Calculated properties

Compound	Symmetry	System	Functional	Result
Rb2Ca2SbBi	P4mm	+3% uniaxial strain along [100], other dimensions held	DFT (r2SCAN)	elastic strain energy 4.437 meV/atom; uniaxial stress (+ tensile, − compressive) 1.109 GPa
Mo2SSeTe2	R3m	+2.4% biaxial strain in (0001), no Poisson relaxation	DFT (LDA)	elastic strain energy 15.99 meV/atom; mean in-plane stress σ_∥ (positive = tensile) 4.817 GPa
CdZn4Te5	P3m1	-2% biaxial strain parallel to (0001)	DFT (PBEsol)	elastic strain energy 7.200 meV/atom; mean in-plane stress σ_∥ (positive = tensile) -2.035 GPa
Cs2YbCl4	I4/mmm	+1.5% biaxial strain parallel to (001)	DFT (r2SCAN)	elastic strain energy 2.345 meV/atom; mean in-plane stress σ_∥ (positive = tensile) 0.674 GPa
B20 NiSi	P213	-1.2% uniaxial strain along [111]	PET-OMat-S (machine-learned potential)	elastic strain energy 0.720 meV/atom; uniaxial stress (+ tensile, − compressive) -1.674 GPa
1:2 ordered perovskite Ba3CaTa2O9	-	sheared by +3% between the [1-100] and [11-20] axes	r²SCAN+SOC	elastic strain energy 3.447 meV/atom; τ 2.503 GPa
Li2TlGaTe4	I-4	-2% uniaxial strain along [001]	DFT (PBEsol)	elastic strain energy 0.718 meV/atom; uniaxial stress (+ tensile, − compressive) -0.356 GPa
Ru3Pt2Ni	P4/mmm	+0.75% biaxial strain in the (100) plane	MACE-MPA-0 (machine-learned potential)	elastic strain energy 2.348 meV/atom; mean in-plane stress σ_∥ (positive = tensile) 3.547 GPa